crystal; space group; theory; formation energy relative to the convex hull [meV atom⁻¹]; cohesive energy (E_coh) [eV atom⁻¹]; density [g cm⁻³]; E_form (SOC) [eV atom⁻¹]
FePa2S6; P21/c, #14; r²SCAN; 0.0; 5.41; 6.45; -1.516